Simulation summary

formula  case  theory  remark  frequency of the highest harmonic H mode [1/cm]  Bader net charge on hydrogen [e]
hydrogen substituting for oxygen (H_O) in amorphous InGaZnO4 generated with a cooling rate of 3 K/ps  total charge -1, r(H–In) = 1.79 Å, r(H–Ga) = 1.95 Å, r(H···O) = 2.27 Å to the nearest O  r²SCAN  a learned potential made the glass; this method's wavenumbers just missed their lab check  1677  -0.47